* aqueous [Rh(H2O)6]³⁺, octahedral, singlet: ωB97M-V/SMD//B3LYP-D4 with no outer waters intrinsic atomic orbital charge on Rh 1.47 e, mean intrinsic atomic orbital charge per water ligand 0.26 e, intrinsic atomic orbital charge on the most positive H 0.458 e